| formula | space group | case | theory | remark | electron effective mass [electron masses] |
|---|---|---|---|---|---|
| B1 FLi | - | +1.6% uniaxial strain along [001], other dimensions held | WC | - | 0.88 |
| HgZnS2 | P3m1 | - | PBE+U | - | 0.06 |
| WMoSe4 | P-6m2 | -1% biaxial strain in the (0001) plane | r2SCAN+D3(BJ) | - | 0.51 |
| CNa2O3 | C2/m, monoclinic | +1.5% biaxial strain in the (001) plane | mBJ | doubtful | 3.71 |
| AlIn3N6Sc2 | C2/m, monoclinic | +2.25% shear strain between [100] and [010] | r2SCAN | - | 0.23 |
| ordered W0.25Mo0.75S2 | P-6m2, hexagonal | - | GFN1-xTB (tight binding) | doubtful: it relaxed to a cell whose proportions differ from the given one's by over 8% | 0.90 |
| LiAlTi2O6 | Pmm2 | at 6 GPa | PBE | doubtful | 4.10 |
| Al5P2As3 | R3m | - | r2SCAN+rVV10 | - | 0.32 |